{"formula": "wurtzite AlN with Mg on 25% of the cation sites and Si on 25% of the cation sites", "case": "stress-free, one quasi-random Al24Mg12Si12N48 cell", "xc": "r2SCAN+rVV10", "static dielectric tensor component ε11 = ε22 at constant strain (3 ∥ c)": 8.25, "low-frequency dielectric constant for E ∥ c, clamped cell": 9.44}